intermetallic Hf₆W₃PdAu₂ [Cmmm] by r²SCAN → average bond length from Au to its 8 closest atoms 2.941 Å
intermetallic Hf₃Ag₂AuZn₆ [Immm] by GGA-PBEsol → average bond length from Au to its 8 closest atoms 2.733 Å